DFT results

BaCo₂O₄ (space group Cmc2₁, #36); HSE06; calculated band gap: 2.9 eV